Simulation summary

* RbZnAs (space group #129): N12 (remark: without LO-TO splitting) highest-frequency Γ mode without LO–TO splitting 209 cm-1
* Hf4RhAg (space group #123): PBEsol (remark: without LO-TO splitting) highest-frequency Γ mode without LO–TO splitting 172 cm-1